Computed values

ordered Ba0.5Sr0.5CuSb in P-3m1 was studied in r²SCAN+rVV10, where its nearest-neighbour bond length d(Cu–Sb) equals 2.62 angstrom, its nearest-neighbour bond length d(Sr–Cu) equals 3.39 angstrom and its nearest-neighbour bond length d(Ba–Sb) equals 3.54 angstrom. Mg2VSbO6 in R3 was studied in r2SCAN meta-GGA, where its nearest-neighbour bond length d(Sb–O) equals 1.97 angstrom, its nearest-neighbour bond length d(V–O) equals 1.99 angstrom and its nearest-neighbour bond length d(Mg–O) equals 2.02 angstrom. PtO2 in R-3m was studied in r²SCAN+rVV10, where its nearest-neighbour bond length d(Pt–O) equals 2.03 angstrom. Ra2MnMoO6 in Fm-3m was studied in r²SCAN+U, where its nearest-neighbour bond length d(Mo–O) equals 1.93 angstrom, its nearest-neighbour bond length d(Mn–O) equals 2.22 angstrom and its nearest-neighbour bond length d(Ra–O) equals 2.94 angstrom.